First-principles data

clean (100) surface of TiN, C atom (bonded to 3 F and C; one of 2 alike) of intact adsorbed hexafluoroacetylacetone (enol), adsorbate coverage of 0.86 per nm² / RPBE ΔSCF on r2SCAN+rVV10 geometries (remark: its lab check passed, but had no case like this; at best metastable, as a reacted form is lower) / C 1s BE (vs. E$_F$, one-point calibration to experiment) 291.84 eV
bare (0001)-oriented ruthenium surface, C atom (bonded to 2 C and N, and to Ru of the surface; C-C 1.42 to 1.44 Å, C-N 1.42 Å, C-surface Ru 2.35 Å) of intact adsorbed benzotriazole, adsorbate coverage of 0.99 per nm² / RPBE ΔSCF on r2SCAN+rVV10 geometries (remark: its lab check passed, but had no case like this) / C 1s BE (vs. E$_F$, one-point calibration to experiment) 285.49 eV
hydroxylated monoclinic HfO$_2$($\bar{1}$11) surface (2.3 terminal OH/nm², 2.3 bridging OH/nm²), C atom (in C3H9Si; bonded to 3 H and Si; one of 3 alike) of reacted SiMe3Cl (split into C3H9Si (on O) and Cl (on Hf)), adsorbate coverage of 0.76 per nm² / r2SCAN ΔSCF on r2SCAN+rVV10 geometries (remark: its lab check passed, but had no case like this; other products may be lower) / C 1s BE (vs. E$_{vac}$ of the adsorbate-free surface, one-point calibration to experiment) 289.29 eV
a-Al$_2$O$_3$ (7.2 F/nm²), C atom (bonded to 3 H and O) of intact adsorbed MeOH, adsorbate coverage of 0.90 per nm² / r2SCAN ΔSCF on r2SCAN+rVV10 geometries (remark: its lab check passed, but had no case like this; one small patch, and a learned potential made the glass; the surface is metastable, as it has a lower form) / C 1s BE (vs. E$_{vac}$ of the adsorbate-free surface, one-point calibration to experiment) 293.66 eV
Si(100)-(2×1) with two H atoms per dimer, one at each end, C atom (in C2H5O; bonded to 2 H, O and C) of reacted MeCHO (turned into C2H5O (with H from the slab, on Si)), adsorbate coverage of 0.85 per nm² / HSE06 ΔSCF on r2SCAN+rVV10 geometries (remark: other products may be lower) / C 1s BE (vs. E$_{vac}$ of the adsorbate-free surface, one-point calibration to experiment) 290.90 eV
clean (110) surface of RuAl, C atom (in C5CrO5; bonded to O and Cr, and to 2 Ru and Al of the surface; one of 2 alike) of reacted Cr(CO)6 (split into C5CrO5 (on Al and Ru) and CO (on Al and Ru)), adsorbate coverage of 1.00 per nm² / PBEsol ΔSCF on r2SCAN+rVV10 geometries (remark: its lab check passed, but had no case like this; other products may be lower) / C 1s BE (vs. E$_F$, one-point calibration to experiment) 285.23 eV
hydrogen-passivated Si$_{0.5}$Ge$_{0.5}$(100)-2×1 surface (one H on each dimer atom), C atom (in C7H7O; bonded to 3 C) of reacted benzaldehyde (turned into C7H7O (with H from the slab, on Si)), adsorbate coverage of 0.82 per nm² / HSE06 ΔSCF on r2SCAN+rVV10 geometries (remark: its lab check passed, but had no case like this; one random arrangement of the alloy; other products may be lower) / C 1s BE (vs. E$_{vac}$ of the adsorbate-free surface, one-point calibration to experiment) 289.42 eV
bare a-InGaZnO$_4$ surface, C atom (bonded to 4 C) of intact adsorbed dicobalt hexacarbonyl tert-butylacetylene, adsorbate coverage of 0.86 per nm² / HSE06 ΔSCF on r2SCAN+rVV10 geometries (remark: its lab check passed, but had no case like this; one small patch, and a learned potential made the glass) / C 1s BE (vs. E$_{vac}$ of the adsorbate-free surface, one-point calibration to experiment) 290.99 eV
(101) face of alpha-cristobalite SiO$_2$ carrying 4.9 hydroxyls per square nanometre as single silanols, C atom (in C13H17HfO4; bonded to O and 3 C) of the adsorbed product of the step O-Hf(MeCp)2(OMe)* + O3 → O-Hf(MeCp)(OMe)(MeCpO3)* (earlier: Hf(MeCp)2Me(OMe) binds at O-H and loses Me as CH4), adsorbate coverage of 0.61 per nm² / HSE06 ΔSCF on r2SCAN+rVV10 geometries (remark: its lab check passed, but had no case like this; the product may have lower forms) / C 1s BE (vs. E$_{vac}$ of the adsorbate-free surface, one-point calibration to experiment) 292.29 eV
bare C54-phase TiSi$_2$(001), C atom (bonded to O and W, and to Ti of the surface) of intact adsorbed W(CO)6, adsorbate coverage of 0.64 per nm² / r2SCAN ΔSCF on r2SCAN+rVV10 geometries (remark: its lab check passed, but had no case like this; the thin slab distorts; the surface is metastable, as it has a lower form; at best metastable, as a reacted form is lower) / C 1s BE (vs. E$_F$, one-point calibration to experiment) 285.56 eV
adsorbate-free (111) surface of CoSi$_2$ with Si/Co/Si as its top three atomic layers, C atom (bonded to 3 H and C) of intact adsorbed Pt(MeCp)Me3, adsorbate coverage of 0.91 per nm² / PBEsol ΔSCF on r2SCAN+rVV10 geometries (remark: its lab check passed, but had no case like this) / C 1s BE (vs. E$_F$, one-point calibration to experiment) 285.21 eV
bare (111)-oriented rhodium surface, C atom (in CH3Zn; bonded to 3 H and Zn) of reacted ZnMe2 (split into CH3Zn (on Rh) and CH3 (on Rh)), adsorbate coverage of 1.01 per nm² / RPBE ΔSCF on r2SCAN+rVV10 geometries (remark: its lab check passed, but had no case like this; other products may be lower; a charge-transfer final state, so the main line may lie higher) / C 1s BE (vs. E$_F$, one-point calibration to experiment) 282.94 eV